Simulation summary

Q: What does r²SCAN give for LaZn$_{2}$Si$_{2}$ (space group I4/mmm, no. 139)?
A: The occupation n_3p per Si atom is 3.4 and the occupied Si 3p band center relative to the Fermi level is -3.66 eV.

Task: estimate the r²SCAN result for Ni$_{6}$Zn$_{5}$Ge (space group Cmmm, no. 65).
Answer: occupation n_3d per Ni atom 9.1, occupied Ni 3d band center relative to the Fermi level -1.97 eV, occupation n_3d per Zn atom 10, occupied Zn 3d band center relative to the Fermi level -7.55 eV, occupation n_4s per Ge atom 1.5 and occupied Ge 4s band center relative to the Fermi level -10.06 eV

Task: estimate the r²SCAN result for YRh$_{2}$B (space group Cmcm, no. 63).
Answer: occupation n_4d per Y atom 1.9, occupied Y 4d band center relative to the Fermi level -2.84 eV, occupation n_4d per Rh atom 8.3, occupied Rh 4d band center relative to the Fermi level -2.86 eV, occupation n_2p per B atom 2.3 and occupied B 2p band center relative to the Fermi level -4.15 eV

Task: estimate the r2SCAN+rVV10 result for C$_{26}$H$_{32}$F$_{2}$S$_{2}$ (space group P-1, no. 2).
Answer: occupation n_2p per C atom 2.9, occupied C 2p band center relative to the valence band maximum -5.26 eV, occupation n_1s per H atom 0.7, occupied H 1s band center relative to the valence band maximum -5.65 eV, occupation n_3p per S atom 3.8 and occupied S 3p band center relative to the valence band maximum -3.77 eV

Q: What does r²SCAN give for MgNiCu$_{14}$ (space group Amm2, no. 38)?
A: The occupation n_3d per Ni atom is 9.0, the occupied Ni 3d band center relative to the Fermi level is -1.49 eV, the occupation n_3d per Cu atom is 9.8 and the occupied Cu 3d band center relative to the Fermi level is -3.02 eV.

Task: estimate the r2SCAN+U result for Sr$_{2}$UAmO$_{6}$ (space group P2$_{1}$/c, no. 14).
Answer: occupation n_5f per Am atom 6.2, occupied Am 5f band center relative to the valence band maximum -0.74 eV, occupation n_2p per O atom 4.9 and occupied O 2p band center relative to the valence band maximum -3.79 eV

Task: estimate the r2SCAN+rVV10 result for Cs$_{2}$RbSn$_{2}$I$_{7}$ (space group I4/mmm, no. 139).
Answer: occupation n_5p per Sn atom 1.8, occupation n_5p per I atom 5.4 and occupied I 5p band center relative to the valence band maximum -2.73 eV

Q: What does r2SCAN+rVV10 give for C$_{13}$H$_{17}$BO$_{3}$ (space group P-1, no. 2)?
A: The occupation n_2p per O atom is 4.6 and the occupied O 2p band center relative to the valence band maximum is -3.60 eV.

Q: What does r²SCAN give for SrPd$_{3}$Si (space group P4/nmm, no. 129)?
A: The occupation n_4d per Pd atom is 9.4, the occupied Pd 4d band center relative to the Fermi level is -3.02 eV, the occupation n_3p per Si atom is 3.0 and the occupied Si 3p band center relative to the Fermi level is -3.29 eV.

Q: What does r²SCAN give for Mg2ZrRh4Ge (space group P4/mmm)?
A: The occupation n_4p per Ge atom is 3.0 and the occupied Ge 4p band center relative to the Fermi level is -4.51 eV.

Task: estimate the r²SCAN result for Ba$_{6}$Zn$_{5}$Ga (space group Cmmm, no. 65).
Answer: occupation n_5p per Ba atom 6.0, occupied Ba 5p band center relative to the Fermi level -14.06 eV, occupation n_3d per Zn atom 10, occupied Zn 3d band center relative to the Fermi level -7.23 eV, occupation n_4s per Ga atom 1.7 and occupied Ga 4s band center relative to the Fermi level -5.49 eV

Task: estimate the r²SCAN result for SrBiO(BO$_{3}$) (space group C2/m, no. 12).
Answer: occupation n_2p per O atom 5.0 and occupied O 2p band center relative to the valence band maximum -2.44 eV

Task: estimate the r²SCAN result for CaMn$_{2}$As$_{2}$ (space group P-3m1, no. 164).
Answer: occupation n_3d per Mn atom 5.5, occupied Mn 3d band center relative to the valence band maximum -3.61 eV, occupation n_4s per As atom 1.7, occupied As 4s band center relative to the valence band maximum -11.28 eV, occupation n_4p per As atom 4.6 and occupied As 4p band center relative to the valence band maximum -3.12 eV

Q: What does r²SCAN give for GaMoO$_{4}$F (space group P4/nmm, no. 129)?
A: The occupation n_2p per O atom is 4.7, the occupied O 2p band center relative to the valence band maximum is -2.34 eV, the occupation n_2p per F atom is 5.6 and the occupied F 2p band center relative to the valence band maximum is -2.88 eV.

Task: estimate the r²SCAN result for MnAmOTe$_{2}$ (space group C2/m, no. 12).
Answer: occupation n_2p per O atom 4.8, occupied O 2p band center relative to the Fermi level -4.51 eV, occupation n_5s per Te atom 1.8, occupied Te 5s band center relative to the Fermi level -11.32 eV, occupation n_5p per Te atom 4.4 and occupied Te 5p band center relative to the Fermi level -2.86 eV

Q: What does r²SCAN give for Ge(SeO$_{3}$)$_{2}$ (space group P2$_{1}$/c, no. 14)?
A: The occupation n_4s per Ge atom is 0.6, the occupied Ge 4s band center relative to the valence band maximum is -8.40 eV, the occupation n_4p per Ge atom is 1.0, the occupied Ge 4p band center relative to the valence band maximum is -5.38 eV, the occupation n_4p per Se atom is 2.1 and the occupied Se 4p band center relative to the valence band maximum is -4.51 eV.